Simulation summary

At the rev-vdW-DF2 level, CCHCHCCCHO* → CCHCHCCCO* + H* on Mo(111) shows a C-H distance in the transition state (breaking bond) of 1.45 Å, a magnitude of the transition state's imaginary frequency (rigid slab) of 663 cm-1, a net Bader charge on the adsorbate in the transition state of -3.04 e and a zero-point correction to the forward barrier of -0.14 eV. At the rev-vdW-DF2 level, the surface reaction cyclo[CH₂CH₂CHCHCH](ads) → CpH(ads) + H(ads) on Ru(10-15) shows a C-H distance in the transition state (breaking bond) of 1.53 Å, a magnitude of the transition state's imaginary frequency (rigid slab) of 837 cm-1, a net Bader charge on the adsorbate in the transition state of -0.24 e and a zero-point correction to the forward barrier of -0.13 eV.